First-principles data

Q: What does r2SCAN+rVV10 give for polar orthorhombic (Pca21) ZrO2 with Mg on 3.12% of the cation sites and compensating vacancies on 1.56% of the O sites ((001) film at 0% biaxial strain, one quasi-random Zr31MgO63 cell, uniform polarization reversal with the polar and spacer layers swapping roles) (remark: not checked against measurements)?
A: The barrier height for polarization switching is 40.7 meV per formula unit, the energy offset of the reversed-polarization state from the starting state, without dopant migration is 18.7 meV per formula unit and the half the switched polarization along c is 49.8 μC cm⁻².

Q: What does HSE06 on r2SCAN+rVV10 geometries give for polar orthorhombic (Pca21) ZrO2 with Sr on 3.12% of the cation sites and compensating vacancies on 1.56% of the O sites ((001) film at -3% biaxial strain, one quasi-random Zr31SrO63 cell, uniform polarization reversal through the tetragonal structure) (remark: not checked against measurements)?
A: The barrier height for polarization switching is 36.9 meV per formula unit.

Task: estimate the LDA result for wurtzite GaN with Y on 16.7% of the cation sites ((0001) film at +1% biaxial strain, one quasi-random Ga40Y8N48 cell, uniform polarization reversal through the layered hexagonal structure) (remark: not checked against measurements).
Answer: barrier height for polarization switching 395.6 meV per formula unit and energy offset of the reversed-polarization state from the starting state, without dopant migration 1.9 meV per formula unit

Q: What does r2SCAN+rVV10 give for w-ZnO:Sr with Sr at 33.3% of cation sites (zero stress, single Zn<sub>32</sub>Sr<sub>16</sub>O<sub>48</sub> SQS, lowest-energy unconstrained switching path found, 48 f.u. reversed) (remark: not checked against measurements; the path passes a structure below both polar states)?
A: The barrier height for polarization switching is 10.1 meV per formula unit.

Q: What does LDA give for Hf<sub>0.5</sub>Zr<sub>0.5</sub>O<sub>2</sub>:Ca (Pca2₁, 3.12% cation-site substitution, 1.56% of O sites vacant for charge balance) ((111) film with ε<sub>xx</sub> = ε<sub>yy</sub> = +2% in the film plane, one Zr<sub>16</sub>Hf<sub>15</sub>CaO<sub>63</sub> SQS supercell, all polar units switched together via the tetragonal phase) (remark: not checked against measurements; the tetragonal structure is no minimum here, so the path may pass by others)?
A: The barrier height for polarization switching is 26.3 meV per formula unit, the energy offset of the reversed-polarization state from the starting state, without dopant migration is 8.0 meV per formula unit and the half the switched polarization along c is 46.0 μC cm⁻².

Task: estimate the r2SCAN+rVV10 result for Hf<sub>0.5</sub>Zr<sub>0.5</sub>O<sub>2</sub> (Pca2₁) doped with Ge at 6.25% of the cation sublattice (uniform switching with polar-spacer interchange, (001) film, ε<sub>biax</sub> = 0%, one quasirandom Hf<sub>15</sub>Zr<sub>15</sub>Ge<sub>2</sub>O<sub>64</sub> cell) (remark: not checked against measurements).
Answer: barrier height for polarization switching 31.8 meV per formula unit, energy offset of the reversed-polarization state from the starting state, without dopant migration 0.0 meV per formula unit and half the switched polarization along c 44.2 μC cm⁻²

Task: estimate the HSE06 on r2SCAN+rVV10 geometries result for wz-AlN:Mg,Si with 8.33% Mg and 8.33% Si as percentages of all cation sites (zero stress, single Al<sub>40</sub>Mg<sub>4</sub>Si<sub>4</sub>N<sub>48</sub> SQS, lowest-energy unconstrained switching path found, 48 f.u. reversed) (remark: not checked against measurements).
Answer: barrier height for polarization switching 83.2 meV per formula unit

Q: What does PBEsol give for polar Pca2₁ ZrO<sub>2</sub> with cation-site fractions of 6.25% Y and 6.25% Ta (unstressed, one Zr<sub>28</sub>Y<sub>2</sub>Ta<sub>2</sub>O<sub>64</sub> SQS, uniform polarization inversion, SA-type oxygen displacement across the cation planes, Pbcm structure on the path) (remark: not checked against measurements)?
A: The barrier height for polarization switching is 131.6 meV per formula unit, the energy offset of the reversed-polarization state from the starting state, without dopant migration is -0.3 meV per formula unit and the half the switched polarization along c is 66.6 μC cm⁻².

Task: estimate the r²SCAN result for polar orthorhombic (Pca21) ZrO2 with Ti on 9.38% of the cation sites (stress-free, one quasi-random Zr29Ti3O64 cell, uniform polarization reversal with oxygen crossing the cation planes, through Pbcm) (remark: not checked against measurements).
Answer: barrier height for polarization switching 130.8 meV per formula unit, energy offset of the reversed-polarization state from the starting state, without dopant migration 0.3 meV per formula unit and half the switched polarization along c 75.6 μC cm⁻²

Task: estimate the LDA result for w-AlN:B with B at 8.33% of cation sites ((0001)-oriented film at -1% biaxial strain, single Al<sub>44</sub>B<sub>4</sub>N<sub>48</sub> special quasirandom structure, lowest unconstrained polarization-switching path found for 48 formula units) (remark: not checked against measurements).
Answer: barrier height for polarization switching 91.1 meV per formula unit

Q: What does r²SCAN give for Hf<sub>0.5</sub>Zr<sub>0.5</sub>O<sub>2</sub>:Mg (Pca2₁, 3.12% cation-site substitution, 1.56% of O sites vacant for charge balance) ((001) film with ε<sub>xx</sub> = ε<sub>yy</sub> = -1% in the film plane, one Zr<sub>16</sub>Hf<sub>15</sub>MgO<sub>63</sub> SQS supercell, all polar units switched together via the tetragonal phase) (remark: not checked against measurements)?
A: The barrier height for polarization switching is 52.2 meV per formula unit, the energy offset of the reversed-polarization state from the starting state, without dopant migration is 11.3 meV per formula unit and the half the switched polarization along c is 51.2 μC cm⁻².

Task: estimate the LDA result for polar orthorhombic (Pca21) Hf0.5Zr0.5O2 with S on 3.12% of the anion sites (stress-free, one quasi-random Hf16Zr16O62S2 cell, uniform polarization reversal with oxygen crossing the cation planes, through Pbcm) (remark: not checked against measurements).
Answer: barrier height for polarization switching 105.7 meV per formula unit, energy offset of the reversed-polarization state from the starting state, without dopant migration 1.4 meV per formula unit and half the switched polarization along c 59.3 μC cm⁻²

Q: What does LDA give for polar orthorhombic (space group No. 29, Pca2_1) ZrO<sub>2</sub> containing V on 12.5% of cation sites and compensating cation-site vacancies on 3.12% of cation sites (0 GPa, one Zr<sub>27</sub>V<sub>4</sub>O<sub>64</sub> quasirandom supercell, spatially uniform +P to −P switching, tetragonal pathway) (remark: not checked against measurements; the tetragonal structure is distorted)?
A: The barrier height for polarization switching is 76.5 meV per formula unit, the energy offset of the reversed-polarization state from the starting state, without dopant migration is 45.3 meV per formula unit and the half the switched polarization along c is 44.4 μC cm⁻².

Task: estimate the r²SCAN result for polar orthorhombic (Pca21) HfO2 with Zr on 75% of the cation sites, with the dopants filling adjacent cation planes in turn, normal to the polar phase's b axis (stress-free, Zr24Hf8O64 cell, uniform polarization reversal with oxygen crossing the cation planes, through Pbcm) (remark: not checked against measurements).
Answer: barrier height for polarization switching 152.3 meV per formula unit, energy offset of the reversed-polarization state from the starting state, without dopant migration -0.1 meV per formula unit and half the switched polarization along c 68.1 μC cm⁻²

Q: What does r2SCAN+rVV10 give for wurtzite GaN with La on 16.7% of the cation sites ((0001) film at -3% biaxial strain, one quasi-random Ga40La8N48 cell, uniform polarization reversal through the layered hexagonal structure) (remark: not checked against measurements)?
A: The barrier height for polarization switching is 467.5 meV per formula unit, the energy offset of the reversed-polarization state from the starting state, without dopant migration is 11.8 meV per formula unit and the half the switched polarization along c is 133.6 μC cm⁻².

Q: What does HSE06 on r2SCAN+rVV10 geometries give for polar orthorhombic (Pca21) HfO2 ((011) film at +1% biaxial strain, uniform polarization reversal with the polar and spacer layers swapping roles) (remark: not checked against measurements)?
A: The barrier height for polarization switching is 84.7 meV per formula unit.

Task: estimate the PBEsol result for wurtzite AlN with Lu on 33.3% of the cation sites ((0001) film at -2% biaxial strain, one quasi-random Al32Lu16N48 cell, lowest unconstrained path found for polarization reversal in 48 formula units) (remark: not checked against measurements).
Answer: barrier height for polarization switching 51.9 meV per formula unit

Q: What does PBEsol give for w-AlN:Sc with Sc at 27.1% of cation sites (film orientation (0001), biaxial strain 0%, one Al<sub>35</sub>Sc<sub>13</sub>N<sub>48</sub> SQS, switching path: uniform, via layered hexagonal) (remark: not checked against measurements)?
A: The barrier height for polarization switching is 231.1 meV per formula unit and the energy offset of the reversed-polarization state from the starting state, without dopant migration is 2.6 meV per formula unit.

Q: What does r²SCAN give for w-Ga<sub>0.75</sub>Sc<sub>0.25</sub>N:La with La at 2.08% of cation sites (zero stress, single Ga<sub>35</sub>Sc<sub>12</sub>LaN<sub>48</sub> SQS, lowest-energy unconstrained switching path found, 48 f.u. reversed) (remark: not checked against measurements)?
A: The barrier height for polarization switching is 90.8 meV per formula unit.

Q: What does r2SCAN+rVV10 give for wurtzite GaN with Ca on 6.25% of the cation sites and compensating vacancies on 2.08% of the N sites (stress-free, one quasi-random Ga45Ca3N47 cell, lowest unconstrained path found for polarization reversal in 48 formula units) (remark: not checked against measurements)?
A: The barrier height for polarization switching is 103.3 meV per formula unit.

Task: estimate the r²SCAN result for HfO<sub>2</sub>:Mg (Pca2₁, 3.12% cation-site substitution, 1.56% of O sites vacant for charge balance) ((111) epitaxial film, biaxial strain of +2%, alloy modelled by one Hf<sub>31</sub>MgO<sub>63</sub> SQS, spatially uniform switching by oxygen transit through the metal planes, via Pbcm) (remark: not checked against measurements).
Answer: barrier height for polarization switching 179.4 meV per formula unit, energy offset of the reversed-polarization state from the starting state, without dopant migration -2.5 meV per formula unit and half the switched polarization along c 71.9 μC cm⁻²

Q: What does r²SCAN give for polar orthorhombic (Pca21) Hf0.5Zr0.5O2 with Y on 6.25% of the cation sites and compensating vacancies on 1.56% of the O sites ((001) film at -1% biaxial strain, one quasi-random Hf15Zr15Y2O63 cell, uniform polarization reversal with the polar and spacer layers swapping roles) (remark: not checked against measurements)?
A: The barrier height for polarization switching is 51.2 meV per formula unit, the energy offset of the reversed-polarization state from the starting state, without dopant migration is 20.0 meV per formula unit and the half the switched polarization along c is 49.9 μC cm⁻².

Task: estimate the r2SCAN+rVV10 result for w-GaN:Y with Y at 8.33% of cation sites ((0001)-oriented film at +3% biaxial strain, single Ga<sub>44</sub>Y<sub>4</sub>N<sub>48</sub> special quasirandom structure, lowest unconstrained polarization-switching path found for 48 formula units) (remark: not checked against measurements).
Answer: barrier height for polarization switching 87.0 meV per formula unit

Q: What does LDA give for polar Pca2₁ Hf<sub>0.5</sub>Zr<sub>0.5</sub>O<sub>2</sub> with cation-site fractions of 12.5% Lu and 12.5% Nb (0 GPa, one Hf<sub>12</sub>Zr<sub>12</sub>Lu<sub>4</sub>Nb<sub>4</sub>O<sub>64</sub> quasirandom supercell, spatially uniform +P to −P switching, tetragonal pathway) (remark: not checked against measurements)?
A: The barrier height for polarization switching is 45.6 meV per formula unit, the energy offset of the reversed-polarization state from the starting state, without dopant migration is -2.6 meV per formula unit and the half the switched polarization along c is 57.2 μC cm⁻².